compound & symmetry & system & method & result \\
\hline
Zn3MoN4 & Pmn21 & In substituting for Zn (site 2 of 2), 1 in 12 & HSE & calculated widest gap near the Fermi level 3.206 eV; calculated gap between filled and empty levels 0.000 eV \\
trigonal Al2V3Ti5N6 & P3m1 & point defect Hf_Ti (site 3 of 5), doped with 20% hafnium & vdW-DF & density of states within about 0.4 eV of the Fermi level 0.528 states/eV per atom \\
hexagonal Al2AuAgO4(11-20) surface & P-6m2 & slab thickness = 4.3 Å & HSE12s & calculated band gap 1.8 eV \\
trigonal NiSn2F6 & P-3 & 2D sheet, 2L & LDA+U & magnetic moment 0.2 μB/atom \\
tetragonal Co3Ru3NbTa & P-4m2 & point defect Ir_Ru (next to 4 Co, 4 Nb and 4 Ru), doped with 16.7% iridium & r²SCAN & lattice constant a 3.772 Å; lattice constant c 7.445 Å; mean distance from the doped site to its 12 nearest neighbours 2.679 Å; change in volume per atom 0.268 % \\
K2NiF4-type barium orthostannate & - & point defect Rb_Ba, substitution level 1/10 & MACE-MPA-0 (machine-learned potential) & substitution energy 3.3 eV \\
cubic Ag7Rh & Fm-3m & point defect V_Ag^{0} (next to 12 Ag), supercell size: 32 atoms & r²SCAN & mean outward shift of the defect site's first shell of neighbours -0.036 Å; largest shift of a host atom 0.036 Å \\
rhombohedral GaNiRu2Sc4 & R-3m & - & HSE03 & density of states within about 0.4 eV of the Fermi level 0.416 states/eV per atom \\
monoclinic HgCd3MgSeTe4 & Cm & - & MACE-MPA-0+D3(BJ) (machine-learned potential) & shear modulus (Hill average) 11.51 GPa; Young's modulus (Hill average) 31.45 GPa; highest zone-centre vibration of the computed cell 249.8 cm⁻¹; energy of mixing from Cd4HgSeTe4 and Mg4HgSeTe4 in the Imm2 structure 9.703 meV/atom; Poisson's ratio (Hill average) 0.365; longitudinal speed of sound in a polycrystal 3.087 km/s \\
monoclinic Sn2In2Mg5(001) surface & C2/m & slab thickness = 6.2 Å & SOGGA & calculated band gap 0.0 eV \\
monoclinic Al4In8P6Sb5As & Cm & - & HSE & calculated band gap 0.2 eV \\
monoclinic ScSeS(001) surface & C2/m & slab thickness = 15.1 Å & GGA-PBEsol & ionization potential 5.0 eV \\